Calculated properties

## cubic SiC (carborundum) (space group F-43m), S_C at the C core of the 30° Shockley partial dislocation, Burgers vector 1/6⟨112⟩, line along ⟨110⟩, glide plane (111), core structure: glide set, with its core atoms paired along the line, one defect per 12.3 Å of line
DFT (r2SCAN) results
remark: this method missed its lab check in Si
Eb to the dislocation (Eb > 0 attractive), EF at midgap, q_core = +1, q_bulk = +2: 1.37 eV
defect–dislocation interaction energy at defect charge q = +2, with attraction counted as positive: 0.79 eV